Calculations on a Si atom (bonded to 1 H at 1.49 Å, 1 O at 1.63 Å and 2 Si at 2.29 to 2.32 Å; bonded to the added H; 2.3 Å into the Si from the interface) at an O vacancy with added H (charge 0; spin moment 1 μB; 1.1 Å into the Si from the interface) in a stack of structural model 2 of SiO2 on (001)-oriented Si with r2SCAN ΔSCF on HSE06 geometries (remark: atoms' shifts narrowly missed their lab check; one small model of the interface; the mean of any spin-split line; the passivant doesn't stay bonded at the defect; the frozen core made Si's shifts 12% too large in test molecules) yield a silicon 2p core-electron binding energy relative to its average inside the Si with the defect absent of 0.74 eV. With HSE06 ΔSCF on r2SCAN geometries, we obtain for a Tc interstitial defect (Tc_i) in Si-I (charge +1, atom: Si with 4 Si at 2.33 to 2.40 Å and 1 Tc at 2.43 Å, 2.4 Å from the defect) (remark: such values missed their lab check; one k-point can split like atoms by about 0.3 eV; the frozen core may make Si's shifts 10 to 20% too large) an EB(Si 2p) − EB(Si 2p, perfect crystal) of 0.71 eV.